DFT results

At the r²SCAN with spin–orbit coupling level, n-type carriers in Rb3B12H12Cl (R-3m) shows a Seebeck coefficient S at T = 900 K and doping concentration 1e+18 cm⁻³ of -541 uV/K, a Seebeck coefficient S at T = 900 K and doping concentration 1e+19 cm⁻³ of -345 uV/K and a Seebeck coefficient S at T = 900 K and doping concentration 1e+20 cm⁻³ of -168 uV/K.
According to hybrid DFT (HSE06), the indium 3d5/2 core state in Al3InAs4 (P-43m) has an electron binding energy with the valence band edge Ev taken as zero of 440.99 eV.